Simulation summary

Mg2CdS2Se (Cmc21, #36) by MACE-MPA-0+D3(BJ) (machine-learned potential) -> average volume per atom 25 Å3/atom
Pt2Sn5 (R-3m, #166) by PET-MAD-S 1.6 (machine-learned potential) -> average volume per atom 24 Å3/atom
CuNiV2O7 (Cc, #9) by MACE-MPA-0 (machine-learned potential) -> average volume per atom 14 Å3/atom
BeMg2SeS2 (Cm, #8) by PET-OMAD-S (machine-learned potential) -> average volume per atom 21 Å3/atom
Cd2ZnS2Te (Imm2, #44) by r2SCAN+D4 -> average volume per atom 26 Å3/atom
CaAg4ZnGa2 (R-3m, #166) by PET-OMAD-S (machine-learned potential) -> average volume per atom 18 Å3/atom
Ru2IrRhCo5Pt (Cm, #8) by MACE-MPA-0 (machine-learned potential) -> average volume per atom 13 Å3/atom
Ti3RuPd4 (P4/mmm, #123) by DFT (r2SCAN) -> average volume per atom 15 Å3/atom